* PdHf$_2$N [Cmcm], +1% uniaxial deformation along [100]: r2SCAN volume per atom 15 Å³ per atom
* Ni2Ga2Se5 [P-3m1]: rVV10 formation enthalpy -0.4 eV per atom
* InHf$_4$C$_3$ [P6$_3$/mmc]: MACE-MPA-0 (machine-learned potential) elastic stiffness constant C$_{44}$ 105.6 GPa, Hill-averaged Poisson ratio 0.230, longitudinal sound velocity v$_l$ (polycrystalline) 5.413 km/s, polycrystalline transverse sound velocity 3.204 km/s, θ$_D$^el 427.1 K
* PtNi$_2$IrSc$_2$ [P$\bar{1}$]: r2SCAN mean density of states in a window of roughly ±0.4 eV centred on E$_F$ 0.838 states/eV per atom, total energy with respect to the C2/m-ordered phase 0.214 meV atom⁻¹